DFT results

* Cs₂KMoF₆ (space group #225), gap: HSE06, wavelength: 589, thickness: 500: r²SCAN with independent particles and HSE06's gap, at long wavelengths n(0) (IPA) 1.53, static birefringence Δn (IPA) 0.000
* LuAgCu4S4 (space group P2/m): HSE volume per atom 16.9 Å^3/atom
* Ba₃I₅Cl (space group #10): GGA-PBE ΔHf -1.94 eV/atom
* LaLuS₃ (space group #62): r²SCAN+rVV10 volume per atom 22.9 Å^3/atom